Calculated properties

the reaction Rh(EtCp)(CO)2* + O* → Rh(cyclo[C(CHCH3)CHCHCHCH])(CO)2* + OH* on Rh(111) / harmonic transition-state theory on RPBE//rev-vdW-DF2 (remark: the barrier may be too low, as DFT didn't follow the whole path) / log10 of the forward rate constant in s⁻¹ (200 °C, per site at unit coverages) 3.5 / log10 of the forward rate constant in s⁻¹ (300 °C, per site at unit coverages) 5.2 / log10 of the forward rate constant in s⁻¹ (400 °C, per site at unit coverages) 6.4
elementary step CH3CCHC(CH2)O* + O* → CH3CCHC(CH)O* + OH* on Mo(321) / harmonic transition-state theory on optB88-vdW//rev-vdW-DF2 (remark: the same calculation in rev-vdW-DF2 missed its lab check on barriers) / log10 of the forward rate constant in s⁻¹ (200 °C, per site at unit coverages) -1.4 / log10 of the forward rate constant in s⁻¹ (300 °C, per site at unit coverages) 1.0 / log10 of the forward rate constant in s⁻¹ (400 °C, per site at unit coverages) 2.8 / log10 of the backward rate constant in s⁻¹ (300 °C, per site at unit coverages) 4.6
the reaction Si(CH3)3(OC(CF3)(CHC(CF3)(O)))* → hfac* + Si(CH3)3* on Ru(0001), hfac: hexafluoroacetylacetonate / harmonic transition-state theory on r2SCAN+rVV10//rev-vdW-DF2 (remark: the same calculation in rev-vdW-DF2 missed its lab check on barriers) / log10 of the forward rate constant in s⁻¹ (200 °C) 2.1 / log10 of the forward rate constant in s⁻¹ (300 °C) 3.8 / log10 of the forward rate constant in s⁻¹ (400 °C) 5.0 / log10 of the backward rate constant in s⁻¹ (300 °C, per site at unit coverages) 3.0 / log10 of the reaction probability per collision from the gas (300 °C) 0.0
cyclo[C(CH)CHCHCHCH]_ads → cyclo[C(C)CHCHCHCH]_ads + H_ads at the iridium (111) surface / harmonic transition-state theory on optB88-vdW//rev-vdW-DF2 (remark: the same calculation in rev-vdW-DF2 missed its lab check on barriers) / log10 of the forward rate constant in s⁻¹ (200 °C) 6.9 / log10 of the forward rate constant in s⁻¹ (300 °C) 8.0 / log10 of the forward rate constant in s⁻¹ (400 °C) 8.8 / log10 of the backward rate constant in s⁻¹ (300 °C, per site at unit coverages) 7.6
reaction Al(C2H5)(Cp)* → Al(Cp)* + C2H5* on Al-terminated Al3Ti(110) / harmonic transition-state theory on r2SCAN+rVV10//rev-vdW-DF2 (remark: the same calculation in rev-vdW-DF2 missed its lab check on barriers; the saddle has no imaginary mode on a rigid slab) / log10 of the forward rate constant in s⁻¹ (200 °C) 12.0 / log10 of the forward rate constant in s⁻¹ (300 °C) 12.0 / log10 of the forward rate constant in s⁻¹ (400 °C) 12.1 / log10 of the backward rate constant in s⁻¹ (300 °C, per site at unit coverages) 10.9